monoclinic Ga3Al3AsSb5 (Cm, monoclinic) / r2SCAN (remark: doubtful: it includes the strain energy of another functional's geometry) / E_f: -0.26 eV per atom
TiH (Fm-3m), neutral Ti vacancy, 54-atom cell / rev-vdW-DF2 / average DOS within approximately ±0.4 eV of the Fermi level: 0.848 states/eV per atom
hexagonal Ba4Ta2O9 (P63/m, hexagonal), La substitutional on Ba (site 3 of 3), site fraction 1/8 / PBEsol / calculated largest energy gap near the Fermi level: 3.901 eV / calculated E_LUMO − E_HOMO: 0.000 eV
hexagonal CaCuP (P63/mmc, hexagonal), neutral native P interstitial, supercell of 24 atoms / LDA / average DOS within approximately ±0.4 eV of the Fermi level: 0.271 states/eV per atom
tetragonal Cd3F2Br4 (I4/mmm, tetragonal), (100) face, thickness t = 4.1 Å / PBE / ionization potential: 6.51 eV
orthorhombic ordered Sn0.25Si0.25Ge0.5 (Pmn21, orthorhombic), (100) face, 6.2 Å layer with hydrogen surface passivation / PBE (remark: doubtful: it includes the strain energy of another functional's geometry) / surface energy referenced to the bulk and molecular H2: 0.287 J m⁻²
rhombohedral ordered Sn0.25Si0.75 (R-3m, rhombohedral), In substitutional on Sn, site fraction 1/8 / LDA (remark: doubtful: it includes the strain energy of another functional's geometry) / substitution energy E_sub: 0.32 eV
monoclinic CoNiSi2 (P21, monoclinic), (001) face, thickness t = 4.4 Å / PBEsol / mean NN distance: 2.265 Å / slab thickness d between the centres of the outermost atoms: 2.804 Å / smallest interatomic separation: 2.245 Å